Formula & Space group & Theory & Result \\
\hline
Hf₄GaGe₇ & I4̄m2, no. 119 & r2SCAN meta-GGA & Ge 4s PDOS per atom integrated over occupied states 1.3; DOS-weighted average of E − E_F over occupied Ge 4s states -9.10 eV; Ge 4p PDOS per atom integrated over occupied states 2.7; DOS-weighted average of E − E_F over occupied Ge 4p states -3.86 eV \\
Mg2SbN & P63/mmc & r2SCAN meta-GGA & Sb 5s PDOS per atom integrated over occupied states 1.9; DOS-weighted average of E − E_F over occupied Sb 5s states -8.99 eV; Sb 5p PDOS per atom integrated over occupied states 3.7; DOS-weighted average of E − E_F over occupied Sb 5p states -2.77 eV; N 2p PDOS per atom integrated over occupied states 5.1; DOS-weighted average of E − E_F over occupied N 2p states -2.29 eV \\